## Al₀.₇₅Sc₀.₂₅N (wurtzite, anion-site occupancy: C 2.08%, O 2.08%), fully relaxed, single Al₃₆Sc₁₂CN₄₆O SQS, single domain
r2SCAN results
remark: not checked against measurements
piezoelectric tensor component e33: 2.30 C m⁻²
piezoelectric tensor component e31: -0.72 C m⁻²
piezoelectric tensor component e15: -0.24 C m⁻²
effective e31 of a clamped film: -1.90 C m⁻²

## H-transfer step from adsorbed CH₃CH to the Rh(211) surface, CH₃CH* → CH₃C* + H*
rev-vdW-DF2 results
remark: not checked against measurements
Δ_rE for separately adsorbed species: -0.59 eV